{"compound": "amorphous ternary oxide containing indium and zinc in a mole ratio of 1 to 5", "system": "Zn atom (bonded to 4 O; 2.92 Å from the defect) at interstitial H (charge -1; as H on metal; nearest metals In at 1.8 Å, Zn at 2.7 Å, In at 2.8 Å, Zn at 2.9 Å and Zn at 2.9 Å)", "method": "r2SCAN", "remark": "not checked against measurements; a learned potential made the glass; usually not the lowest form at this charge; includes a lasting rearrangement of the glass; without the cell's charged background, about 0.2 eV higher per unit of positive charge; with the core hole its sign may differ", "initial-state ΔBE(Zn 1s) vs. the Zn mean in the defect-free film [eV]": 0.26, "Zn 1s binding energy shift in the initial-state approximation, relative to the same atom without the defect [eV]": 0.00}
{"compound": "InN (0001) surface, 2×2, In adatoms, otherwise adsorbate-free", "system": "reaction Si2H6(g) → SiH3* + SiH3* (dissociative adsorption; SiH3 goes to the In adatom and SiH3 to the In rest atom) at an adatom and the nearest rest atom (bare In and bare In), 1.30 nm² cell", "method": "r2SCAN+rVV10", "remark": "its electronic state is in doubt; the surface has already gained unpaired spins", "zero-point vibrational contribution to the activation energy out of the adsorbed precursor state [eV]": -0.11, "zero-point energy correction to the adsorption energy before reaction [eV]": 0.01}
{"compound": "gaseous GaMe2(nBu)", "system": "name: butyldimethylgallium", "method": "G0W0@ωB97X-D3(BJ)//ωB97X-D3(BJ)", "remark": "not checked against measurements", "binding energy of occupied level 2 counted down from the HOMO, degenerate levels counted once [eV]": 9.6, "binding energy of occupied level 3 counted down from the HOMO, degenerate levels counted once [eV]": 11.7, "binding energy of occupied level 4 counted down from the HOMO, degenerate levels counted once [eV]": 12.2, "binding energy of occupied level 5 counted down from the HOMO, degenerate levels counted once [eV]": 13.0, "binding energy of occupied level 6 counted down from the HOMO, degenerate levels counted once [eV]": 13.4, "binding energy of occupied level 7 counted down from the HOMO, degenerate levels counted once [eV]": 13.7}
{"compound": "CoSi2-on-CoSi2(110) thermal ALD (Co/Si-terminated starting surface, Co(CH2CHCH2)(CO)3 pulse, then SiCl4 pulse, then H2 pulse)", "system": "doses: 10 Pa for 2 s then 100 Pa for 10 s then 100 Pa for 10 s, with 5 s purges", "method": "a mean-field microkinetic model on rev-vdW-DF2 (worse than guessing on published processes)", "remark": "this model missed its lab check; the model has no sink for the precursor's carbon, so any that stays limits growth; no growth of CoSi2, with solid C favoured; that may be false, as this functional puts deposition too far uphill; not yet steady", "net Co growth per cycle at 300 °C [atoms/nm²]": 0.031, "net Si growth per cycle at 300 °C [atoms/nm²]": 0.063}